Calculations on Zn$_{\mathrm{Ga}}$ in GaN (q = -1) with r²SCAN (remark: such values missed their lab check, which had only other elements) yield an initial-state Ga 2p core-level binding-energy shift relative to the perfect crystal, averaged over 11 atoms 3.2 Å from the defect center of -0.48 eV.
With r²SCAN, we obtain for Au on Ga's site in β-Ga2O3 (C2/m) (charge +2, on the Ga site with 6 O at 1.94 to 2.07 Å) (remark: such values missed their lab check, which had only other elements) an initial-state Ga 2p core-level binding-energy shift relative to the perfect crystal, averaged over 2 atoms 3.1 Å from the defect center of 0.84 eV, an initial-state Ga 2p core-level binding-energy shift relative to the perfect crystal, averaged over 2 atoms 3.2 Å from the defect center of 0.88 eV, an initial-state Ga 2p core-level binding energy shift relative to the pristine crystal, averaged over 3 atoms at 3.4 Å from the defect center (lower value of 2 inequivalent site types at that distance) of 0.77 eV and an initial-state chemical shift of the gallium 2p binding energy, referenced to the perfect lattice, for the atom with the higher value of 2 distinct kinds lying 3.4 Å from the centre of the defect of 0.85 eV.